According to r²SCAN+rVV10, the (10-10) surface of WS2 (space group P31m) (remark: perhaps lowered by a distortion) has a γ_surf of 0.77 J/m².
At the r²SCAN level, rhombohedral Y₂AsSe (space group R3̄m) shows an average volume per atom of 24.4 Å³/atom.
According to r²SCAN, tetragonal Na₄NbO₄ (space group I4/mmm) has a compression modulus of 113 GPa.
At the HSE level, orthorhombic ZrSnTe₃ (space group Pnma) shows a magnetic moment per atom of 0.00 μB/atom.
At the r²SCAN level, a (112̄0)-oriented trigonal CoGa₄N₅ surface (space group P3m1) shows a workfunction of 4.95 eV.
At the r²SCAN level, tetragonal Ba₂CaMg₂As₂F₄ (space group I4/mmm) shows a rigidity modulus of 25 GPa and a Young's modulus E of 65 GPa.
At the r²SCAN+U+rVV10 level, hexagonal Zr₂TiCl₆ (space group P6₃/m) (temperature: 300, grain: 20) shows a four-phonon contribution to the total scattering rate of heat-carrying phonons at 300 K (BTE, r2SCAN+U) of 3.1 % and a phonon mean free path at 50% cumulative lattice thermal conductivity at 300 K (BTE, r2SCAN+U) of 53.7 nm.
At the r²SCAN level, monoclinic ZnSc₈Ti₉N₁₈ (space group C2/m) shows a plasma energy (minimum over polarisation directions) of 3.73 eV, a ratio of the two largest principal plasma energies (smaller/larger) of 0.94, an α_sol (flat surface) of 49 %, a T_vis (daylight, 10 nm thick film) of 73 %, a LSPR quality factor −ε′/ε″ (λ = 633 nm) of 0.00 and an optical reflectivity at a wavelength of 633 nm of 10 %.